Calculated properties

Task: estimate the DFT-r2SCAN result for an O atom (bonded to 2 In and 1 Ga; 2.74 Å from the defect) at an O vacancy (charge +2; the missing O was bonded to 2 In and 1 Ga; nearest metals In at 2.4 Å, Ga at 2.5 Å, In at 2.6 Å, Ga at 3.2 Å and In at 3.4 Å) in a-InGaZnO₄ at a low density of 5.24 g/cm³ (remark: not checked against measurements; a learned potential made the glass; without the cell's charged background, about 0.2 eV higher per unit of positive charge; with the core hole its sign may differ).
Answer: initial-state O 1s core-level binding energy shift relative to the O average in the defect-free film 0.29 eV and initial-state oxygen 1s core-electron binding energy minus that of the same atom without the defect 0.51 eV